First-principles data

GaInZnO₄ [R3m, rhombohedral], gallium-site rhodium by DD-RSH-CAM -> highest stable charge 2 e, lowest stable charge -1 e
L12 Ga₃Lu, monocrystalline with (111) top facet, current flow in the plane of that facet and normal to [10-1], zero surface specularity by r2SCAN + a Boltzmann size-effect model (remark: not checked against measurements; its bulk resistivity comes from a calculation that missed its lab check) -> square-wire resistivity at 295 K (5 nm wide) 30.8 μΩ cm, square-wire resistivity at 295 K (10 nm wide) 21.4 μΩ cm, square-wire resistivity at 295 K (20 nm wide) 16.8 μΩ cm